## orthorhombic CdGeN₂ (cadmium germanium nitride) (#29)
r2SCAN results
ρ: 6.76 g/cm³
decomposition energy (negative if stable): 6 meV atom⁻¹
cohesive energy: 3.73 eV atom⁻¹

## rhombohedral CsSiI₃ (#160)
PBE results
ρ: 4.04 g/cm³
decomposition energy (negative if stable): 108 meV atom⁻¹
cohesive energy: 2.56 eV atom⁻¹

## wurtzite zinc monoselenide
LDA results
ρ: 5.55 g/cm³
observed: density 5.26 g/cm³ (wurtzite, 300 K)

## monoclinic YAs₂O₄Cl (#13)
r2SCAN+D4 results
ρ: 4.78 g/cm³
decomposition energy (negative if stable): 7 meV atom⁻¹

## orthorhombic K₃PdCl₅ (#62)
r2SCAN+rVV10 results
ρ: 2.57 g/cm³
decomposition energy (negative if stable): 20 meV atom⁻¹
cohesive energy: 3.31 eV atom⁻¹

## tetragonal LaRh₂Sb₂ (#129)
r2SCAN results
ρ: 8.97 g/cm³
decomposition energy (negative if stable): -22 meV atom⁻¹
cohesive energy: 4.93 eV atom⁻¹
total density of states (TDOS) at E_F: 0.58 per eV per atom

## CsTlCuI3 (Cmcm), no spin
r2SCAN+rVV10 results
ρ: 5.40 g/cm³
cohesive energy: 2.80 eV atom⁻¹

## scheelite-type thallium(I) pertechnetate
r2SCAN results
ρ: 5.66 g/cm³
decomposition energy (negative if stable): -123 meV atom⁻¹
cohesive energy: 4.75 eV atom⁻¹

## tetragonal CaBiI (#129)
r2SCAN+rVV10 results
ρ: 6.45 g/cm³
decomposition energy (negative if stable): 25 meV atom⁻¹
cohesive energy: 3.29 eV atom⁻¹
total density of states (TDOS) at E_F: 0.23 per eV per atom

## cubic Sr(NO₃)₂ (strontium dinitrate) (#205)
r2SCAN+rVV10 results
ρ: 3.08 g/cm³
decomposition energy (negative if stable): -354 meV atom⁻¹
cohesive energy: 4.41 eV atom⁻¹
observed: density 2.99 g/cm³ (cubic, single crystal, 298 K)

## orthorhombic YSI (#59)
r2SCAN+D4 results
ρ: 3.95 g/cm³
decomposition energy (negative if stable): -18 meV atom⁻¹
observed: YSI (hexagonal): density 4.03 g/cm³ (X-ray density)

## hexagonal NbNi₄Ga₄ (#194)
r2SCAN results
ρ: 8.25 g/cm³
decomposition energy (negative if stable): 10 meV atom⁻¹
cohesive energy: 4.45 eV atom⁻¹
total density of states (TDOS) at E_F: 0.49 per eV per atom

## cubic KBaCePaO₆ (#216)
r2SCAN+rVV10 results
ρ: 6.30 g/cm³
decomposition energy (negative if stable): 18 meV atom⁻¹
cohesive energy: 6.56 eV atom⁻¹

## tetragonal RbCaSb (#129)
r2SCAN+rVV10 results
ρ: 3.40 g/cm³
decomposition energy (negative if stable): -98 meV atom⁻¹
cohesive energy: 2.94 eV atom⁻¹

## monoclinic Li₃ReO₅ (#4)
r2SCAN results
ρ: 5.28 g/cm³
cohesive energy: 4.98 eV atom⁻¹

## tetragonal ThCuAsO (#129)
r2SCAN results
ρ: 9.66 g/cm³
decomposition energy (negative if stable): -60 meV atom⁻¹
cohesive energy: 5.99 eV atom⁻¹
total density of states (TDOS) at E_F: 0.03 per eV per atom